Task: estimate the LAK on r2SCAN geometries result for an In atom (bonded to 6 O at 2.08 to 2.31 Å) in InGaZnO4 in a low-density amorphous state at 4.75 g/cm³ (quenched sample no. 7, free of defects) (remark: such values missed their lab check, which had only other elements; a learned potential made the glass).
Answer: nuclear quadrupole interaction constant C_Q(¹¹⁵In) 143 MHz